Calculations on tetragonal Bi<sub>2</sub>CaRh (space group No. 129) with r2SCAN+rVV10 yield a formation energy per atom of -0.56 eV/atom. Calculations on the (113) surface of orthorhombic Ba<sub>2</sub>InTe<sub>5</sub>Y (space group No. 36) with r2SCAN+rVV10 (remark: may be polar) yield a surface energy of 0.54 J/m2.